Simulation summary

We ran r²SCAN+U on Ba₃Fe₂ScO₈ [P2/c] and found that its average Bader charge of Ba is 1.59 e, its average Bader charge of Fe is 1.76 e, its average Bader charge of Sc is 2.09 e and its average Bader charge of O is -1.29 e.
We ran DFT-r2SCAN on Mg2TiNbN4 [P2/m] and found that its average Bader charge of Mg is 1.72 e, its average Bader charge of Ti is 1.99 e, its average Bader charge of Nb is 2.25 e and its average Bader charge of N is -1.92 e.
When LiTl₃Pu₂S₆ [C2/m] is calculated with r²SCAN+rVV10, the average Bader charge of Li is 0.91 e, the average Bader charge of Tl is 0.60 e, the average Bader charge of Pu is 1.94 e and the average Bader charge of S is -1.10 e.
When Ag3F8 [P21/c] is calculated with DFT-r2SCAN, the average Bader charge of Ag is 1.49 e and the average Bader charge of F is -0.56 e.
We ran DFT-r2SCAN on Y₂MnCoGe₂C [Cm] and found that its average Bader charge of Y is 1.72 e, its average Bader charge of Mn is 0.46 e, its average Bader charge of Co is -0.11 e, its average Bader charge of Ge is -1.09 e and its average Bader charge of C is -1.62 e.
When CrF5 [Pnma] is calculated with r²SCAN+U+rVV10, the average Bader charge of Cr is 2.48 e and the average Bader charge of F is -0.50 e.
When C₁₇H₁₆Br₂N₂ [P-1] is calculated with r²SCAN+rVV10, the average Bader charge of C is 0.10 e, the average Bader charge of H is 0.04 e, the average Bader charge of N is -1.11 e and the average Bader charge of Br is -0.11 e.
We ran r²SCAN+rVV10 on osmium pentafluoride [P2₁/c] and found that its average Bader charge of Os is 2.73 e and its average Bader charge of F is -0.55 e.
We ran r²SCAN+U on BaLuFe4O7 [P21] and found that its average Bader charge of Ba is 1.58 e, its average Bader charge of Lu is 2.23 e, its average Bader charge of Fe is 1.45 e and its average Bader charge of O is -1.37 e.
When La₂ZnP₄ [P-4m2] is calculated with DFT-r2SCAN, the average Bader charge of La is 1.65 e, the average Bader charge of Zn is 0.51 e and the average Bader charge of P is -0.95 e.
When Au₂Sn₂Bi [P4/mbm] is calculated with DFT-r2SCAN, the average Bader charge of Au is -0.71 e, the average Bader charge of Sn is 0.59 e and the average Bader charge of Bi is 0.25 e.
We ran r²SCAN+rVV10 on InSn₂Bi [Fm-3m] and found that its average Bader charge of In is 0.12 e, its average Bader charge of Sn is -0.02 e and its average Bader charge of Bi is -0.07 e.
We ran DFT-r2SCAN on La2CuIn2 [C2/m] and found that its average Bader charge of La is 1.34 e, its average Bader charge of Cu is -0.71 e and its average Bader charge of In is -0.98 e.
We ran DFT-r2SCAN on Gd₆Ni₂Sn [Immm] and found that its average Bader charge of Gd is 0.90 e, its average Bader charge of Ni is -1.69 e and its average Bader charge of Sn is -1.99 e.
We ran DFT-r2SCAN on LaCu2GaP [I4mm] and found that its average Bader charge of La is 1.52 e, its average Bader charge of Cu is -0.12 e, its average Bader charge of Ga is -0.20 e and its average Bader charge of P is -1.09 e.
When Zr₂Pd₄Pt [C2/m] is calculated with DFT-r2SCAN, the average Bader charge of Zr is 1.76 e, the average Bader charge of Pd is -0.65 e and the average Bader charge of Pt is -0.92 e.
When V₄ReRu [P4/mmm] is calculated with DFT-r2SCAN, the average Bader charge of V is 0.65 e, the average Bader charge of Re is -1.27 e and the average Bader charge of Ru is -1.31 e.
When Ti6RhIr [Cmmm] is calculated with DFT-r2SCAN, the average Bader charge of Ti is 0.79 e, the average Bader charge of Rh is -2.13 e and the average Bader charge of Ir is -2.63 e.
We ran DFT-r2SCAN on Nb₃FeN [Cmcm] and found that its average Bader charge of Nb is 0.99 e, its average Bader charge of Fe is -1.19 e and its average Bader charge of N is -1.77 e.
We ran DFT-r2SCAN on HfVMn [Amm2] and found that its average Bader charge of Hf is 1.08 e, its average Bader charge of V is -0.16 e and its average Bader charge of Mn is -0.92 e.
We ran r²SCAN+rVV10 on Cs₄Na₂BiSb [P-6m2] and found that its average Bader charge of Cs is 0.62 e, its average Bader charge of Na is 0.75 e, its average Bader charge of Bi is -1.96 e and its average Bader charge of Sb is -2.00 e.
When Hf₃RuN [Cmcm] is calculated with DFT-r2SCAN, the average Bader charge of Hf is 1.45 e, the average Bader charge of Ru is -2.38 e and the average Bader charge of N is -1.96 e.
We ran DFT-r2SCAN on K₅WO₆ [C2/m] and found that its average Bader charge of K is 0.83 e, its average Bader charge of W is 3.11 e and its average Bader charge of O is -1.21 e.
When Sc6Ag5In [Cmmm] is calculated with DFT-r2SCAN, the average Bader charge of Sc is 1.53 e, the average Bader charge of Ag is -1.55 e and the average Bader charge of In is -1.43 e.
When RaY₂Si₂O₇F₂ [P-1] is calculated with DFT-r2SCAN, the average Bader charge of Ra is 1.71 e, the average Bader charge of Y is 2.34 e, the average Bader charge of Si is 3.31 e, the average Bader charge of O is -1.62 e and the average Bader charge of F is -0.83 e.
We ran DFT-r2SCAN on Y₅Rh₄Pt [P4/mmm] and found that its average Bader charge of Y is 1.64 e, its average Bader charge of Rh is -1.62 e and its average Bader charge of Pt is -1.72 e.
When Pd4CuSb [Cmmm] is calculated with DFT-r2SCAN, the average Bader charge of Pd is -0.25 e, the average Bader charge of Cu is 0.28 e and the average Bader charge of Sb is 0.71 e.
When La₂Ru₃Ge [R-3m] is calculated with DFT-r2SCAN, the average Bader charge of La is 1.24 e, the average Bader charge of Ru is -0.72 e and the average Bader charge of Ge is -0.31 e.
We ran r²SCAN+rVV10 on Sr₆N₂Te₃ [R-3c] and found that its average Bader charge of Sr is 1.41 e, its average Bader charge of N is -1.98 e and its average Bader charge of Te is -1.51 e.
We ran DFT-r2SCAN on LaZn₅ [P6/mmm] and found that its average Bader charge of La is 1.39 e and its average Bader charge of Zn is -0.28 e.
When Ba₂Al₂Sb₃ [C2/m] is calculated with r²SCAN+rVV10, the average Bader charge of Ba is 1.29 e, the average Bader charge of Al is 1.28 e and the average Bader charge of Sb is -1.71 e.
When SrAgSi₂ [Cmcm] is calculated with DFT-r2SCAN, the average Bader charge of Sr is 1.37 e, the average Bader charge of Ag is -0.34 e and the average Bader charge of Si is -0.52 e.